We ran transition-state theory on r²SCAN+rVV10 (no better than guessing on published processes) on the initial uptake of MoCl5 after the inhibitor (dimethylamino)trimethylsilane (100 Pa; a full layer wherever it stays) on W native oxide (a-WO3 model, OH coverage 4.1 nm⁻²) versus a-SiO2 (OH coverage 4.1 nm⁻²) (precursor at 10 Pa) (remark: this method missed its lab check on sticking probabilities; first steps on ideal surfaces, not a film's selectivity; one patch of a glass that a learned potential made; the limits are for a further step that takes 1 s or no time; the slab has a lower form; this approach missed its lab check on selectivity; uptake on oxidised W may be too high) and found that its lower limit of log10 of the uptake rate on oxidised W over that on SiO2 at 250 °C is 0.9 and its upper end of the estimated range of log10 of the oxidized W to SiO2 uptake rate ratio at 250 °C is 4.1.